Calculated properties

[PBEsol on r2SCAN geometries] NbN (space group P6̄m2), platinum replacing nitrogen (PtN), rich limits set by the pure elements or spontaneous vacancies, ignoring other compounds (remark: not checked against measurements): Pt impurity formation energy in the Nb-rich limit, referenced to bulk Pt = 6.69 eV, Pt impurity formation energy in the N-rich limit, referenced to bulk Pt = 9.35 eV
[HSE06 ΔSCF on r2SCAN geometries] amorphous In-Ga oxide (In:Ga = 2:1), O atom (neighbours Ga at 1.93 Å (which has 5 O), In at 2.16 Å (5 O), In at 2.20 Å (6 O), In at 2.25 Å (5 O); 2.39 Å from the defect) at an O vacancy holding one H (charge +1; as H on metal; the missing O was bonded to 2 In and 2 Ga; nearest metals Ga at 2.0 Å, In at 2.0 Å, In at 2.2 Å, Ga at 2.5 Å and Ga at 3.7 Å) (remark: not checked against measurements; a learned potential made the glass; without the cell's charged background, about 0.2 eV higher per unit of positive charge): ΔBE(O 1s) relative to the O mean in the defect-free film = 0.46 eV